elementary step MoF5* → MoF4* + F* on Si-terminated MoSi2(112) (tetragonal phase) at an initial F* coverage of 14.5 nm⁻², 1.24 nm² of surface per periodic cell by harmonic transition-state theory on r2SCAN+rVV10//rev-vdW-DF2 (remark: the same calculation in rev-vdW-DF2 missed its lab check on clean surfaces' barriers; the layer has a lower arrangement that the search missed; the surface itself rearranges; counts from the reactant's rearranged layer; the top may be too high, as its layer is in a higher form than the reactant's; may include a further rebuilding of the surface; may be too fast, as any rise to the separated fragments isn't counted) -> log10 of the reaction probability per collision from the gas (300 °C, if the layer doesn't block it) -7.1
elementary step AlI3* → AlI2* + I* on IrAl(110) (Al/Ir termination, Cl precoverage 7.8 nm⁻²), 1.02 nm² of surface per periodic cell by harmonic transition-state theory on r2SCAN+rVV10//rev-vdW-DF2 (remark: the same calculation in rev-vdW-DF2 missed its lab check on clean surfaces' barriers; the barrier may be too high, as the path starts above the reactants' lowest state; any barrier to entering the layer is left out; the saddle is mainly another motion than the bond's breaking; may be too fast, as any rise to the separated fragments isn't counted) -> log10 of the reaction probability per collision from the gas (300 °C, if the layer doesn't block it) -1.2
the reaction Ru(Me-amd)2(CO)2* → Ru(CH3NC(CH3)NCH2)(Me-amd)(CO)2* + H* on Ru(0001) precovered with 5.0 CH3 per nm², 1.59 nm² cell, Me-amd: N,N'-dimethylacetamidinate by harmonic transition-state theory on RPBE//rev-vdW-DF2 (remark: any barrier to entering the layer is left out; may be too fast, as any rise to the separated fragments isn't counted) -> log10 of the reaction probability per collision from the gas (300 °C, if the layer doesn't block it) -29.4
MoBr4* → MoBr3* + Br* on Mo(110) precovered with 14.3 Al/nm², 1.12 nm² of surface per periodic cell by harmonic transition-state theory on RPBE//rev-vdW-DF2 (remark: may be too fast, as any rise to the separated fragments isn't counted) -> log10 of the reaction probability per collision from the gas (300 °C) 0.0
elementary step SiH3N(CH3)2* → SiH2N(CH3)2* + H* on the Si termination of Mo3Si(110) at 16.3 nm⁻² O precoverage, 1.35 nm² of surface per periodic cell by harmonic transition-state theory on r2SCAN+rVV10//rev-vdW-DF2 (remark: the same calculation in rev-vdW-DF2 missed its lab check on clean surfaces' barriers; the surface itself rearranges; counts from the reactant's rearranged layer; the top may be too high, as its layer is in a higher form than the reactant's; the search may have missed a lower arrangement of the layer; may include a further rebuilding of the surface; any barrier to entering the layer is left out; may be too fast, as any rise to the separated fragments isn't counted) -> log10 of the reaction probability per collision from the gas (300 °C, if the layer doesn't block it) 0.0
reaction Ir(MeCp)(cod)* → Ir(cyclo[CCH2CH2CHCHCH2CH2CH])(MeCp)* + H* on Ir(111) precovered with 7.4 O per nm², 1.61 nm² cell, cod: 1,5-cyclooctadiene by harmonic transition-state theory on rev-vdW-DF2 (remark: this method missed its lab check on clean surfaces' barriers; any barrier to entering the layer is left out; may be too fast, as any rise to the separated fragments isn't counted) -> log10 of the reaction probability per collision from the gas (300 °C, if the layer doesn't block it) -4.1
the reaction SiH3N(CH3)2* → N(CH3)2* + SiH3* on Si-terminated C54-TiSi2(111) precovered with 5.9 I per nm², 1.36 nm² cell by harmonic transition-state theory on RPBE//rev-vdW-DF2 (remark: the layer has a lower arrangement that the search missed; the surface itself rearranges; any barrier to entering the layer is left out; may be too fast, as any rise to the separated fragments isn't counted) -> log10 of the reaction probability per collision from the gas (300 °C, if the layer doesn't block it) -24.1
elementary step CoCl2* → CoCl* + Cl* on CoSi(100) (Co/Si termination, I precoverage 5.1 nm⁻²), 1.17 nm² of surface per periodic cell by harmonic transition-state theory on r2SCAN+rVV10//rev-vdW-DF2 (remark: the same calculation in rev-vdW-DF2 missed its lab check on clean surfaces' barriers; the layer rearranges into a higher form than its reference, and a lower one may exist; the search may have missed a lower arrangement of the layer; the slab's lower magnetic state isn't used) -> log10 of the reaction probability per collision from the gas (300 °C, if the layer doesn't block it) -0.1
reaction Rh(cod)(Cp)* → Rh(Cp)* + cod* on Rh(111) precovered with 10.2 H per nm², 1.57 nm² cell, cod: 1,5-cyclooctadiene by harmonic transition-state theory on rev-vdW-DF2 (remark: this method missed its lab check on clean surfaces' barriers; any barrier to entering the layer is left out; DFT didn't follow the whole path; may be too fast, as any rise to the separated fragments isn't counted) -> log10 of the reaction probability per collision from the gas (300 °C, if the layer doesn't block it) -5.9
AlCl3* → AlCl2* + Cl* on Al-terminated θ-CuAl2(001) with 6.8 I/nm² preadsorbed, 1.46 nm² of surface per periodic cell by harmonic transition-state theory on rev-vdW-DF2 (remark: this method missed its lab check on clean surfaces' barriers; the saddle has no imaginary mode on a rigid slab; the surface itself rearranges; the layer rearranges into a higher form than its reference, and a lower one may exist; any barrier to entering the layer is left out; may be too fast, as any rise to the separated fragments isn't counted) -> log10 of the reaction probability per collision from the gas (300 °C, if the layer doesn't block it) -7.3
the reaction SiHCl3* → SiCl3* + H* on Si-terminated TaSi2(10-12) precovered with 7.9 Cl per nm², 1.53 nm² cell by harmonic transition-state theory on rev-vdW-DF2 (remark: this method missed its lab check on clean surfaces' barriers; the surface itself rearranges; counts from the reactant's rearranged layer; the top may be too high, as its layer is in a higher form than the reactant's; may include a further rebuilding of the surface; may be too fast, as any rise to the separated fragments isn't counted) -> log10 of the reaction probability per collision from the gas (300 °C, if the layer doesn't block it) -14.2
the reaction AlCl3* → AlCl2* + Cl* on Al/Ni-terminated NiAl(110) precovered with 8.5 CO per nm², 0.94 nm² cell by harmonic transition-state theory on optB88-vdW//rev-vdW-DF2 (remark: the same calculation in rev-vdW-DF2 missed its lab check on clean surfaces' barriers; the barrier may be too high, as the path starts above the reactants' lowest state; the saddle has no imaginary mode on a rigid slab; any barrier to entering the layer is left out; may be too fast, as any rise to the separated fragments isn't counted) -> log10 of the reaction probability per collision from the gas (300 °C, if the layer doesn't block it) -2.6